DFT results

crystal & space group & case & method & remark & a_iso(⁷³Ge) [MHz] & uniaxial part (A∥ − A_iso)/2 of the Ge-73 hyperfine tensor [MHz] \\
\hline
diamond-cubic Ge & Fd-3m & C on Ge's site next to a vacancy of Ge, at the measured lattice, charge -3, spin 1/2, about Cs symmetry, nucleus: Ge with 4 Ge at 2.45 to 2.46 Å, 5.8 Å from the atom with the most spin, mean of 2 alike & DFT-HSE06 & the isotropic part lacks core polarization & -2.11 & -1.00 \\
rutile germanium dioxide & P42/mnm & Au dopant on a Ge site, charge 0, spin 1/2, about C2h symmetry, nucleus: Ge with 6 O at 1.82 to 1.93 Å, 2.94 Å from the atom with the most spin, mean of 2 alike & DD-PBE0 on HSE06 geometries & the isotropic part lacks core polarization & 6.45 & -0.16 \\
w-aluminum nitride & - & Ge dopant on an Al site complexed with a Sc dopant on an Al site, charge 0, spin 1/2, about C1 symmetry, nucleus: Ge with 4 N at 1.89 to 1.97 Å, part of the defect and with the most spin & DD-PBE0 on HSE06 geometries & this charge is never the stable one; the isotropic part lacks core polarization & -151 & -9.87 \\